When the (11-20) face of EuGdO2 (space group R3m, rhombohedral) (d_slab = 3.8 Å) is calculated with DFT-PBE (remark: doubtful), the mean density of states in a window of roughly ±0.2 eV centred on E_F is 1.130 states/eV per atom and the spin polarization P close to the Fermi level is 3.08 %.